DFT results

reaction Si₂H₆* → SiH₃SiH₂* + H* on Si-terminated IrSi(011) (axes b < a < c) precovered with 8.9 Cl per nm², supercell area of 1.57 nm²
functional: rev-vdW-DF2
Si-H distance in the transition state (breaking bond): 1.63 Å
magnitude of the transition state's imaginary frequency (rigid slab): 72 cm-1
net Bader charge on the adsorbate in the transition state: 0.16 e
zero-point correction to the forward barrier: 0.01 eV

H elimination from adsorbed Si₃H₈ to adsorbed SiH₃SiH₂SiH₂ on Si-terminated RhSi(011) (MnP-type, lattice axes b < a < c) carrying 8.8 Cl/nm², supercell area of 1.58 nm²
functional: rev-vdW-DF2
remark: the barrier may be too low, as DFT didn't follow the whole path
Si-H distance in the transition state (breaking bond): 2.14 Å
magnitude of the transition state's imaginary frequency (rigid slab): 229 cm-1
net Bader charge on the adsorbate in the transition state: 0.43 e
zero-point correction to the forward barrier: -0.04 eV

dissociation of adsorbed Si₃H₈ into SiH₃SiH₂SiH₂* and H* on Si-terminated CoSi₂(111) bearing 0.7 ⁱPr-DAD per nm², 1.49 nm² cell, iPr-dad: 1,4-diisopropyl-1,4-diazabutadiene
functional: rev-vdW-DF2
Si-H distance in the transition state (breaking bond): 1.62 Å
magnitude of the transition state's imaginary frequency (rigid slab): 217 cm-1
net Bader charge on the adsorbate in the transition state: -0.12 e
zero-point correction to the forward barrier: -0.09 eV